Calculated properties

crystal; space group; case; functional; S (900 K, doping 1e+18 cm⁻³) [μV/K]; S (900 K, doping 1e+19 cm⁻³) [μV/K]; S (900 K, doping 1e+20 cm⁻³) [μV/K]; S (900 K, doping 1e+21 cm⁻³) [μV/K]
Sr5Sb3F; I4/mcm; n-type conduction; HSE06 + spin-orbit coupling; -614; -457; -264; -91